DFT results

According to PET-OMAD-S+D3(BJ) (machine-learned potential), monoclinic Te$_2$AsPS (C2/m, monoclinic) (remark: doubtful: the cell and its end members may not have kept one structure) has an E$_{mix}$ (ref. Te$_2$As$_2$S and Te$_2$P$_2$S, both R$\bar{3}$m) of 14.10 meV atom⁻¹.